Calculated properties

At the CCSD(T)//ωB97X-D3(BJ) level, the gas-phase DEA channel HfF3(NH2) + e⁻ → HfF3⁻ + NH2 (remark: not checked against measurements) shows a thermochemical onset at 0 K of 3.29 eV.

According to CCSD(T)//ωB97X-D3(BJ), the gas-phase ion-pair formation e⁻ + Ir(CNMe) → Ir⁺ + CNMe⁻ (as loosely held pieces) + e⁻ (CNMe: methyl isocyanide) (remark: not checked against measurements; some of this molecule's thresholds have a large triples correction; a ground state's spin is unsure) has a thermochemical onset at 0 K of 11.59 eV.

According to PBE0-D3(BJ)//ωB97X-D3(BJ), the gas-phase dissociative electron attachment e⁻ + Al(MeCp) → Al + MeCp⁻ (remark: not checked against measurements) has a thermochemical onset at 0 K of 2.33 eV.

At the CCSD(T)//ωB97X-D3(BJ) level, the gas-phase dissociative electron attachment e⁻ + TaFCl → TaCl + F⁻ (remark: not checked against measurements; includes a large, rough spin-orbit shift; a ground state's spin is unsure) shows a thermochemical onset at 0 K of 3.23 eV.

At the r2SCAN-D4//ωB97X-D3(BJ) level, the gas-phase electron-impact dissociative ionization PH(SiH3) + e⁻ → H⁺ + P(SiH3) + 2e⁻ (remark: not checked against measurements) shows a thermochemical onset at 0 K of 16.83 eV.

At the ωB97M-V//ωB97X-D3(BJ) level, the gas-phase dissociative ionization e⁻ + OsS2 → OsS⁺ + S + 2 e⁻ (remark: not checked against measurements; a ground state's spin is unsure) shows a thermochemical onset at 0 K of 13.12 eV.

At the ωB97M-V//ωB97X-D3(BJ) level, the gas-phase dissociative ionization e⁻ + SnBr2I → SnBr2⁺ + I + 2 e⁻ (remark: not checked against measurements) shows a thermochemical onset at 0 K of 10.27 eV.

At the r2SCAN-D4//ωB97X-D3(BJ) level, the gas-phase electron-impact dissociative ionization ZrHF + e⁻ → H⁺ + ZrF + 2e⁻ (remark: not checked against measurements; a ground state's spin is unsure) shows a thermochemical onset at 0 K of 16.69 eV.

According to PBE0-D3(BJ)//ωB97X-D3(BJ), the gas-phase dissociative electron attachment e⁻ + CrF5 → CrF4 + F⁻ (remark: not checked against measurements) has a thermochemical onset at 0 K of -2.08 eV.

At the B2GP-PLYP-D3(BJ)//ωB97X-D3(BJ) level, the gas-phase ion-pair formation e⁻ + Ir(MeCp)(chd) → Ir(MeCp)⁻ + chd⁺ + e⁻ (chd: 1,3-cyclohexadiene) (remark: not checked against measurements) shows a thermochemical onset at 0 K of 12.15 eV.

According to B2GP-PLYP-D3(BJ)//ωB97X-D3(BJ), e + CF3SH → SH + CF3+ + 2e (dissociative ionization, gas phase) (parent molecule: trifluoromethanethiol) (remark: not checked against measurements) has a thermochemical onset at 0 K of 12.22 eV.

At the PBE0-D3(BJ)//ωB97X-D3(BJ) level, the gas-phase dissociative electron attachment e⁻ + ZrOI2 → ZrI2 + O⁻ (remark: not checked against measurements) shows a thermochemical onset at 0 K of 6.04 eV.

According to PBE0-D3(BJ)//ωB97X-D3(BJ), the gas-phase dissociative ionization e⁻ + Al(nBu)Cl2 → Al(nBu)Cl + Cl⁺ + 2 e⁻ (remark: not checked against measurements) has a thermochemical onset at 0 K of 17.97 eV.

At the ωB97M-V//ωB97X-D3(BJ) level, the gas-phase dissociative ionization e⁻ + SiEt(OMe)2 → SiEt(OMe) + OCH3⁺ (rearranged) + 2 e⁻ (remark: not checked against measurements) shows a thermochemical onset at 0 K of 10.35 eV.

At the r2SCAN-D4//ωB97X-D3(BJ) level, the gas-phase DEA channel GeH3(NiPr2) + e⁻ → GeH3⁻ + NiPr2 (remark: not checked against measurements) shows a thermochemical onset at 0 K of 1.04 eV.

According to r2SCAN-D4//ωB97X-D3(BJ), gas-phase dissociative attachment (e + AlH(CF3) → CF3⁻ + AlH) (remark: not checked against measurements) has a thermochemical onset at 0 K of 0.49 eV.

At the B2GP-PLYP-D3(BJ)//ωB97X-D3(BJ) level, the gas-phase dissociative ionization e⁻ + InMe3(OMe2) → InMe2(OMe2)⁺ + CH3 + 2 e⁻ (remark: not checked against measurements) shows a thermochemical onset at 0 K of 7.72 eV.

At the ωB97M-V//ωB97X-D3(BJ) level, the gas-phase dissociative ionization e⁻ + GeMeBr → GeMe + Br⁺ + 2 e⁻ (remark: not checked against measurements) shows a thermochemical onset at 0 K of 15.21 eV.

According to ωB97M-V//ωB97X-D3(BJ), the gas-phase dissociative ionization e⁻ + IrCp(C2Me2)(CO) → Ir(C2Me2)(CO)⁺ + Cp + 2 e⁻ (C2Me2: 2-butyne) (remark: not checked against measurements) has a thermochemical onset at 0 K of 10.84 eV.

At the ωB97M-V//ωB97X-D3(BJ) level, the gas-phase dissociative ionization e⁻ + Si(OH)2(OEt) → Si(OH)(OEt)⁺ + OH + 2 e⁻ (remark: not checked against measurements) shows a thermochemical onset at 0 K of 11.91 eV.

At the PBE0-D3(BJ)//ωB97X-D3(BJ) level, the gas-phase dissociative ionization e⁻ + HfCp2(OH)2 → HfCp(OH)2 + Cp⁺ + 2 e⁻ (remark: not checked against measurements) shows a thermochemical onset at 0 K of 11.82 eV.

According to ωB97M-V//ωB97X-D3(BJ), dissociative ionization of gaseous BBr by electron impact to give B + Br⁺ + 2 e⁻ (remark: not checked against measurements) has a thermochemical onset at 0 K of 16.08 eV.

At the PBE0-D3(BJ)//ωB97X-D3(BJ) level, the gas-phase dissociative electron attachment e⁻ + nHexNH2 → CH3CH2CH2CH2CH2CH2⁻ + NH2 (parent molecule: hexylamine) (remark: not checked against measurements) shows a thermochemical onset at 0 K of 3.62 eV.

According to PBE0-D3(BJ)//ωB97X-D3(BJ), the gas-phase ion-pair formation e⁻ + Nb(NtBu)H3 → Nb(NtBu)H2⁺ (rearranged) + H⁻ + e⁻ (remark: not checked against measurements; a ground state's spin is unsure) has a thermochemical onset at 0 K of 9.16 eV.